{"formula": "Au2CsI6Rb", "sg": "Cm", "xc": "HSEsol", "calculated band gap [eV]": 1.13}
{"formula": "LiO2Rb5S", "sg": "P4/mmm", "xc": "G0W0@r2SCAN, before the exciton", "calculated G0W0 band gap without excitonic effects [eV]": 2.66}
{"formula": "KMnO2", "sg": "C2/m", "xc": "r2SCANh", "atomic volume [Å^3/atom]": 13.0}
{"formula": "beryllium carbonate (BeCO3)", "sg": "Ama2", "xc": "HSE06 hybrid DFT", "low-frequency dielectric constant": 4.0, "measured": "BeCO3 (phase not stated): static permittivity 9.7 (291 K, at 2 MHz)"}
{"formula": "Ho5In3", "sg": "P6_3/mcm", "xc": "r2SCAN meta-GGA", "atomic volume [Å^3/atom]": 28.5}
{"formula": "H6K3Re", "sg": "Fm-3m", "xc": "r2SCAN+rVV10", "D_calc [g/cm3]": 3.38, "atomisation energy per atom [eV atom⁻¹]": 2.61}
{"formula": "AuF4Na3", "sg": "P-3m1", "xc": "HSE06 hybrid DFT", "net magnetic moment μ [Bohr magnetons per atom]": 0.00}
{"formula": "Yb6Ni3Al7O24", "sg": "R-3c", "xc": "r2SCAN+U", "E_f [eV atom⁻¹]": -3.00}
{"formula": "Cd2MgS3", "sg": "Cmc2_1", "xc": "r2SCAN+rVV10", "net magnetic moment μ [Bohr magnetons per atom]": 0.00}
{"formula": "Ca3MnSnTe2", "sg": "P4/nmm", "xc": "r2SCAN meta-GGA", "E_f [eV atom⁻¹]": -1.32}
{"formula": "MnSiY", "sg": "I4/mmm", "xc": "r2SCAN meta-GGA", "atomic volume [Å^3/atom]": 19.5}
{"formula": "Cl4CrLi2", "sg": "Imma", "xc": "r2SCAN+U", "E_f [eV atom⁻¹]": -1.72}